Formula; Space group; System; Method; Remark; Result
MnPt3Cu; Cmcm; (001) surface, 7.7 Å film; HSE06 hybrid DFT; not the ground state; "electronic density of states near the Fermi level (within about 0.2 eV) 0.362 states/eV per atom; electron spin polarization in an energy window around E_F -4.14 %; largest atomic spin magnetic moment 4.531 μ_B"
CaPd4In2 (100); P4_2/mnm; 7.8 Å thick; TASK; doubtful; electronic density of states near the Fermi level (within about 0.2 eV) 0.422 states/eV per atom
Y2CuGe6 (010); Amm2; 8.0 Å thick; r2SCAN meta-GGA; -; electronic density of states near the Fermi level (within about 0.2 eV) 0.335 states/eV per atom
HfTi2Ga2; P4/mbm; -; rev-vdW-DF2; -; electronic density of states near the Fermi level (within about 0.2 eV) 1.008 states/eV per atom
VNi2Zn (110); P4/mmm; 5.4 Å thick; r2SCAN+rVV10; -; electronic density of states near the Fermi level (within about 0.2 eV) 0.782 states/eV per atom
NbCuAl (110); I4mm; 8.1 Å thick; r2SCAN meta-GGA; -; electronic density of states near the Fermi level (within about 0.2 eV) 0.519 states/eV per atom
CoSeS; P3m1; ultrathin sheet, thickness of 2 layers; rVV10; -; electronic density of states near the Fermi level (within about 0.2 eV) 0.752 states/eV per atom
Ni6SiS2 (100); I4mm; 3.5 Å thick; DFT (PBEsol); -; electronic density of states near the Fermi level (within about 0.2 eV) 1.118 states/eV per atom